Calculated properties

DFT (r2SCAN) predicts that a neutral Se vacancy in Ga2TeSe2 (I41md) has a change of the net moment by a vacancy of 0.00 μB.

DFT (r2SCAN) gives a neutral S vacancy (VS) in Ca2S4Sn (Cmmm) a change of the net moment by a vacancy of 0.00 μB.